Calculated properties

DFT-HSE06 predicts that Bi_Si in wurtzite-stannite MgCu2SiSe4 (1/4 substitution) has an energy of substitution of 1.91 eV. DFT-r2SCAN predicts that Pt_Zr^0 in Zr4PtSi (P4/mcc, no. 124) (24-atom simulation cell, with respect to the elemental phases) has a ΔEf of -0.34 eV. SG4 gives the RuNbO4 (100) surface (P-421m, no. 113) (7.2 Å thick layer) a density of states within about 0.2 eV of the Fermi energy of 0.546 states/eV per atom. DFT-r2SCAN gives the BeTl2SiTe4 (100) surface (I-42m, no. 121) (4.2 Å thick layer) an ionisation energy of 5.41 eV. BEEF-vdW gives the HfCoSi (001) surface (Pnma, no. 62) (3.5 Å thick layer) a density of states within about 0.2 eV of the Fermi energy of 0.881 states/eV per atom. DFT-HSE06 predicts that mitrofanovite Pt3Te4 has a density of states within about 0.4 eV of the Fermi energy of 0.273 states/eV per atom. rVV10 gives Zr2Pt4S6AsSe5 (P3m1) (middle pair) (remark: doubtful: the result may have an error that comes from the set-up or the analysis) an E_int of the pair (< 0 for attraction) of -0.048 eV. SG4 gives AuAlSeS (Cm, no. 8) a B0 of 77 GPa.